Simulation summary

r²SCAN with HSE06 band edges gives Li substituting for Mg in MgPd2PtO6 (No. 65) a transition level ε(0/-) measured from the VBM of 0.01 eV and a transition level ε(0/-) measured down from the CBM of 0.48 eV. r²SCAN+rVV10 with HSE06 band edges predicts that F substituting for Se in CuInGeSe4 (No. 82) has a transition level ε(+/-) measured from the VBM of 0.94 eV and a transition level ε(+/-) measured down from the CBM of 0.79 eV. r²SCAN+rVV10 with HSE06 band edges gives an Y-site vacancy in YAgTe2 (No. 113) a transition level ε(2-/3-) measured from the VBM of 0.20 eV and a transition level ε(2-/3-) measured down from the CBM of 1.25 eV. DD-RSH-CAM predicts that interstitial Si in coesite (SiO2) (C2/c) has a transition level ε(4+/3+) measured from the VBM of 3.56 eV, a transition level ε(4+/3+) measured down from the CBM of 6.95 eV, a transition level ε(3+/2+) measured from the VBM of 3.69 eV, a transition level ε(3+/2+) measured down from the CBM of 6.82 eV, a transition level ε(2+/+) measured from the VBM of 5.28 eV and a transition level ε(2+/+) measured down from the CBM of 5.23 eV. HSE gives F substituting for O in Rh2O3(II)-type In2O3 (site 4c at 0 0.96 0.25) a transition level ε(+/0) measured from the VBM of 2.46 eV and a transition level ε(+/0) measured down from the CBM of 0.01 eV. HSE gives Si substituting for N in wurtzite-derived Mg2PN3 (site 8b at 0.14 0.2 0.55) a transition level ε(0/-) measured from the VBM of 2.45 eV and a transition level ε(0/-) measured down from the CBM of 2.62 eV. r²SCAN+rVV10 with HSE06 band edges gives O vacancy in Na2SiO2(OH)2·4H2O (P-1) (site 2i at 0.38 0.15 0.16) (remark: further charges may be stable) a transition level ε(2+/0) measured from the VBM of 2.15 eV and a transition level ε(2+/0) measured down from the CBM of 4.25 eV. DD-RSH-CAM predicts that an Al-on-P antisite defect in K3AlP2 (No. 2) (site 2i at 0.5 0.83 0.32) has a transition level ε(+/0) measured from the VBM of 0.42 eV, a transition level ε(+/0) measured down from the CBM of 1.49 eV, a transition level ε(0/-) measured from the VBM of 1.16 eV and a transition level ε(0/-) measured down from the CBM of 0.75 eV.